* hydroxyl-covered m-HfO$_2$($\bar{1}$11) with terminal OH at 2.3/nm², bridging OH at 2.3/nm² and H$_2$O at 2.3/nm², surface Hf atom (bonded to 6 O, and to Cl of the adsorbate; 1.9 Å below the adsorbate-free surface's top heavy atom; one of 2 alike) beside reacted Si2Cl6 (split into Cl4Si2 (on O) and 2 × Cl (on Hf)), coverage 0.76 per nm²: r²SCAN on r²SCAN+rVV10 geometries (remark: other products may be lower) Bader charge of Hf (ground state) 2.65 e, Bader charge of Hf (with the core hole, counting its charge) 2.78 e, range of the initial-state Hf 4f7/2 shifts over the like atoms (highest less lowest) 0.20 eV